* adsorbate-free W (110) facet, I atom (bonded to 3 W of the surface) of reacted TiI4 (split into I3Ti (on W) and I (on W)), surface coverage 0.88 nm⁻²: PBEsol ΔSCF on r2SCAN+rVV10 geometries (remark: its lab check passed, but had no case like this; other products may be lower) binding energy of the I 3d5/2 photoemission line (zero at the Fermi level, calibrated using one measured line) 620.45 eV
* CoSi<sub>2</sub>(111) (bare, Si-Co-Si termination), I atom (in I3Ti; bonded to Ti) of reacted TiI4 (split into I3Ti (on Co and Si) and I (on Co and Si)), surface coverage 0.91 nm⁻²: r2SCAN ΔSCF on r2SCAN+rVV10 geometries (remark: its lab check passed, but had no case like this; other products may be lower) binding energy of the I 3d5/2 photoemission line (zero at the Fermi level, calibrated using one measured line) 618.62 eV
* hydroxylated hexagonal La<sub>2</sub>O<sub>3</sub>(0001) (10.0 OH/nm²), I atom (in H2ISi; bonded to Si) of reacted SiH2I2 (split into H2ISi (on O) and I (on La)), surface coverage 0.83 nm⁻²: HSE06 ΔSCF on r2SCAN+rVV10 geometries (remark: its lab check passed, but had no case like this; one of several forms of this termination; the surface is metastable, as it has a lower form; other products may be lower; a little less sure, as it converged slowly) I 3d5/2 BE (vs. E<sub>vac</sub> of the adsorbate-free surface, one-point calibration to experiment) 623.88 eV
* bare NiSi(010), in the setting Pnma, whose b is the shortest axis, I atom (bonded to Si of the surface) of reacted TiI4 (split into I2Ti (on Ni and Si), I (on Si) and I (on Ni)), coverage 0.89 per nm²: RPBE ΔSCF on r2SCAN+rVV10 geometries (remark: its lab check passed, but had no case like this; the thin slab distorts; the surface is metastable, as it has a lower form; other products may be lower) binding energy of the I 3d5/2 photoemission line (zero at the Fermi level, calibrated using one measured line) 619.27 eV
* TiSi<sub>2</sub>(001) (Strukturbericht C54, clean surface), I atom (bonded to Ti of the surface; one of 4 alike) of reacted SiI4 (split into Si (on Si and Ti) and 4 × I (on Ti)), surface coverage 0.64 nm⁻²: PBEsol ΔSCF on r2SCAN+rVV10 geometries (remark: its lab check passed, but had no case like this; the thin slab distorts; the surface is metastable, as it has a lower form; other products may be lower) binding energy of the I 3d5/2 photoemission line (zero at the Fermi level, calibrated using one measured line) 618.87 eV
* hydroxylated wurtzite ZnO(0001) (5.6 bridging OH/nm²), I atom (in I3Sn; bonded to Sn, and to Zn of the surface; one of 2 alike) of the adsorbed product of the step O-H* + SnI4 → O-SnI3* + HI, surface coverage 0.92 nm⁻²: PBEsol ΔSCF on r2SCAN+rVV10 geometries (remark: its lab check passed, but had no case like this; the slab has an unscreened polarization field; the slab's own field lowers the top's lines by roughly 0.2 eV against the substrate's; the product may have lower forms) I 3d5/2 BE (vs. E<sub>vac</sub> of the adsorbate-free surface, one-point calibration to experiment) 622.99 eV
* adsorbate-free Rh (111) facet, I atom (in I3Ti; bonded to Ti, and to 3 Rh of the surface; one of 2 alike) of reacted TiI4 (split into I3Ti (on Rh) and I (on Rh)), surface coverage 1.01 nm⁻²: RPBE ΔSCF on r2SCAN+rVV10 geometries (remark: its lab check passed, but had no case like this; other products may be lower) binding energy of the I 3d5/2 photoemission line (zero at the Fermi level, calibrated using one measured line) 619.87 eV
* Ge(100)-(2×1) with every dimer capped by one OH and one H, the OH groups aligned on one side of the row, I atom (in HISi; bonded to Si) of reacted SiH2I2 (split into H3IO2Si (with H2O2 from the slab, with no bond to the surface), H (on Ge) and I (on Ge)), surface coverage 0.78 nm⁻²: r2SCAN ΔSCF on r2SCAN+rVV10 geometries (remark: its lab check passed, but had no case like this; other products may be lower) I 3d5/2 BE (vs. E<sub>vac</sub> of the adsorbate-free surface, one-point calibration to experiment) 624.86 eV